Mg2SeTe (I-42d) was studied in DFT-PBEsol, where its B_0 equals 42 GPa.

Within SevenNet-0 (machine-learned potential), Ba2ZrTaO6 (Fm-3m) is found to have a B_0 of 151 GPa.

Within PET-MAD-S 1.6 (machine-learned potential), Hf2TiSiC4 (P3m1) is found to have a B_0 of 159 GPa.

Within DFT-PBEsol, Ca3S2Te (P-3m1) is found to have a B_0 of 53 GPa.

TaMo6 (R-3m) was studied in DFT-PBEsol, where its B_0 equals 271 GPa.

Within DFT-HSE06, Mg4CuTl (I422) is found to have a B_0 of 47 GPa.

MgLa2Zn3Al4 (P-4m2) was studied in DFT-HSE06, where its B_0 equals 68 GPa.

ScAl2B6 (P6/mmm) was studied in DFT-PBEsol, where its B_0 equals 198 GPa.

MgLaYAl (F-43m) was studied in DFT-PBEsol, where its B_0 equals 51 GPa.

K3HF2 (Immm) was studied in DFT-PBEsol, where its B_0 equals 26 GPa.

ScYN2 (P2/m) was studied in DFT-PBEsol, where its B_0 equals 186 GPa.

SrCuIn2Ge (I4mm) was studied in DFT-PBEsol, where its B_0 equals 60 GPa.

GeSi4C5 (P3m1) was studied in PET-MAD-S 1.6 (machine-learned potential), where its B_0 equals 203 GPa.

Mo5NbRh2 (P-4m2) was studied in DFT-PBEsol, where its B_0 equals 270 GPa.

Within MACE-MPA-0 (machine-learned potential), ordered K2Se0.5Te0.5 (R-3m) is found to have a B_0 of 12 GPa.

HfPtNi2 (P4/mmm) was studied in SevenNet-0 (machine-learned potential), where its B_0 equals 178 GPa.

Hf2VC (P63/mmc) was studied in PET-OMat-S (machine-learned potential), where its B_0 equals 115 GPa.

Si3Ge2Sn (I-4m2) was studied in PET-MAD-S 1.6 (machine-learned potential), where its B_0 equals 71 GPa.

Mg2Pd (I4/mcm) was studied in DFT-PBEsol, where its B_0 equals 65 GPa.

Within DFT (LDA), Co2AlSi (Fm-3m) is found to have a B_0 of 235 GPa.

NaIrS2 (R-3m) was studied in PET-OMAD-S (machine-learned potential), where its B_0 equals 76 GPa.

Within DFT-PBEsol, KIn2F7 (Cmmm) is found to have a B_0 of 71 GPa.

Within DFT-r2SCAN, AgNi4Sn (F-43m) is found to have a B_0 of 163 GPa.

Within DFT-PBEsol, In3GaAlAs5 (Imm2) is found to have a B_0 of 61 GPa.